{"formula": "bulk Ge (Fd-3m) containing Sn_Ge defects at a site fraction of 1.56% (6.8×10²⁰ cm⁻³)", "case": "periodic array of neutral dopants, at the undoped r2SCAN lattice, no spin-orbit coupling, conduction band edge taken at L", "xc": "TASK on r2SCAN geometries", "remark": "the same calculation in HSE06 missed its lab check; other states lie between the host-like edges; the band edge that is followed isn't the host's outermost in this method", "calculated doping-induced band gap change between the host-like band edges [eV]": -0.005}
{"formula": "InGaZnO4 (R3m) containing 3.1×10²¹ cm⁻³ of Sn_Ga defects (25% of Ga sites)", "case": "crystal with Ga and Zn in separate layers, periodic array of neutral dopants, at the undoped r2SCAN lattice, no spin-orbit coupling", "xc": "TASK on r2SCAN geometries", "remark": "the same calculation in HSE06 missed its lab check", "calculated doping-induced band gap change between the host-like band edges [eV]": -0.461}
{"formula": "Si3Ge (P-4m2) with Te on 12.5% of the Ge sites (1.5×10²¹ cm⁻³)", "case": "ordered alloy, periodic array of neutral dopants, at the undoped r2SCAN lattice, no spin-orbit coupling", "xc": "LAK on r2SCAN geometries", "remark": "the same calculation in HSE06 missed its lab check", "calculated doping-induced band gap change between the host-like band edges [eV]": -0.408}
{"formula": "InGaZnO4 (R3m) containing 1.4×10²¹ cm⁻³ of Be_Zn defects (11.1% of Zn sites)", "case": "crystal with Ga and Zn in separate layers, periodic array of neutral dopants, at the undoped r2SCAN lattice, no spin-orbit coupling", "xc": "LAK on r2SCAN geometries", "remark": "the same calculation in HSE06 missed its lab check", "calculated doping-induced band gap change between the host-like band edges [eV]": 0.083}
{"formula": "O-doped GaN (P63mc, 1.39% of N sites substituted, 6.1×10²⁰ cm⁻³)", "case": "periodic array of neutral dopants, at the undoped r2SCAN lattice, no spin-orbit coupling", "xc": "DFT-r2SCAN", "remark": "the same calculation in HSE06 missed its lab check", "calculated doping-induced band gap change between the host-like band edges [eV]": -0.066}
{"formula": "arsenic-doped Si3Ge (P-4m2) containing 3.8×10²⁰ cm⁻³ of substitutional As_Ge (3.12% of that sublattice)", "case": "ordered alloy, periodic array of neutral dopants, at the undoped r2SCAN lattice, no spin-orbit coupling", "xc": "TASK on r2SCAN geometries", "remark": "the same calculation in HSE06 missed its lab check", "calculated doping-induced band gap change between the host-like band edges [eV]": -0.077}
{"formula": "InGaZnO4 (R3m) containing 1.4×10²¹ cm⁻³ of Nb_Zn defects (11.1% of Zn sites)", "case": "crystal with Ga and Zn in separate layers, periodic array of neutral dopants, at the undoped r2SCAN lattice, no spin-orbit coupling", "xc": "DFT-r2SCAN", "remark": "the same calculation in HSE06 missed its lab check", "calculated doping-induced band gap change between the host-like band edges [eV]": 0.192}
{"formula": "2H-MoS2 (space group P63/mmc) doped with 2.3×10²¹ cm⁻³ arsenic occupying 6.25% of the sulfur sites", "case": "bulk layered crystal, periodic array of neutral dopants, at the undoped r2SCAN+rVV10 lattice, no spin-orbit coupling", "xc": "r2SCAN on r2SCAN+rVV10 geometries", "remark": "the same calculation in HSE06 missed its lab check", "calculated doping-induced band gap change between the host-like band edges [eV]": -0.181}
{"formula": "4H-SiC:N (P63mc, [N] = 1.0×10²¹ cm⁻³, 2.08% of Si sites)", "case": "periodic array of neutral dopants, site beside 4 C (hexagonal), at the undoped r2SCAN lattice, site symmetry 3m, no spin-orbit coupling", "xc": "DFT-r2SCAN", "remark": "not checked against measurements; another form is close in energy, and other methods may prefer it; other states lie between the host-like edges", "calculated doping-induced band gap change between the host-like band edges [eV]": 0.064}
{"formula": "Pb-doped SiGe (F-43m, 7.3×10²⁰ cm⁻³, 3.12% of Ge sites substituted)", "case": "ordered alloy, periodic array of neutral dopants, at the undoped r2SCAN lattice, no spin-orbit coupling", "xc": "LAK on r2SCAN geometries", "remark": "the same calculation in HSE06 missed its lab check", "calculated doping-induced band gap change between the host-like band edges [eV]": -0.054}
{"formula": "2H-WS2 (P63/mmc) substitutionally doped with arsenic to 7.7×10²⁰ cm⁻³ (2.08% of the sulfur sites)", "case": "bulk layered crystal, periodic array of neutral dopants, at the undoped r2SCAN+rVV10 lattice, no spin-orbit coupling", "xc": "HSE06 on r2SCAN+rVV10 geometries", "remark": "this method missed its lab check", "calculated doping-induced band gap change between the host-like band edges [eV]": -0.096}
{"formula": "Mg-doped GaN (P63mc, 2.08% of Ga sites substituted, 9.2×10²⁰ cm⁻³)", "case": "periodic array of neutral dopants, at the undoped r2SCAN lattice, no spin-orbit coupling", "xc": "DFT-r2SCAN", "remark": "the same calculation in HSE06 missed its lab check", "calculated doping-induced band gap change between the host-like band edges [eV]": 0.031}
{"formula": "InGaZnO4 (R3m) containing 1.4×10²¹ cm⁻³ of Ti_Ga defects (11.1% of Ga sites)", "case": "crystal with Ga and Zn in separate layers, periodic array of neutral dopants, at the undoped r2SCAN lattice, no spin-orbit coupling", "xc": "LAK on r2SCAN geometries", "remark": "the same calculation in HSE06 missed its lab check", "calculated doping-induced band gap change between the host-like band edges [eV]": 0.155}
{"formula": "F-43m GaAs with [Sn_Ga] = 1.4×10²¹ cm⁻³ (6.25% of Ga sites)", "case": "periodic array of neutral dopants, at the undoped r2SCAN lattice, no spin-orbit coupling", "xc": "HSE06 on r2SCAN geometries", "remark": "this method missed its lab check", "calculated doping-induced band gap change between the host-like band edges [eV]": -0.077}
{"formula": "SnO2 (tetragonal, P42/mnm) with 3.12% Ge occupancy of the Sn site (8.6×10²⁰ cm⁻³)", "case": "periodic array of neutral dopants, at the undoped r2SCAN lattice, no spin-orbit coupling", "xc": "TASK on r2SCAN geometries", "remark": "the same calculation in HSE06 missed its lab check", "calculated doping-induced band gap change between the host-like band edges [eV]": -0.109}
{"formula": "GaN (P63mc) at a doping level of 2.7×10²¹ cm⁻³ (6.25% substitution of Ga by Sn)", "case": "periodic array of neutral dopants, at the undoped r2SCAN lattice, no spin-orbit coupling", "xc": "DFT-r2SCAN", "remark": "the same calculation in HSE06 missed its lab check", "calculated doping-induced band gap change between the host-like band edges [eV]": -0.251}